Simulation summary

At the HSE06-D3(BJ)//r2SCAN+rVV10 level, the etch step (*O)SnF3 + H2O(g) → *OH + SnF3(OH)(g) (H2O breaking the last Sn-O back bond; once the site has reacted with 2 HF; Sn in place of the reacting Si atom; the site also has a dative bond to *OH) on α-cristobalite SiO$_2$(101) surface with 4.9 single silanols/nm² (1.63 nm² supercell) (remark: r2SCAN+rVV10 missed its lab check on barriers; a better way to the gas may need less; a higher saddle may lie on the way; other bonds change too; the saddle may be that of another motion) shows an overall E$_a$ (max. rise from any state to a later one, incl. desorption) of 2.27 eV.

According to r2SCAN+rVV10, the ligand transfer F* + AlCl3 → Cl* + AlFCl2, which hands Cl to a top Ga atom (originally bonded to 3 F and 2 O) on fluorinated β-Ga$_2$O$_3$ (010) surface with an F coverage of 11.6 nm⁻² (surface unit cell of 1.37 nm²) (remark: this method missed its lab check on barriers; a higher saddle may lie on the way; a more strongly bound state lies off this path; the surface is metastable, as it has a lower form) has an overall activation barrier including product desorption (maximum energy increase from any state to a subsequent one) of 2.09 eV.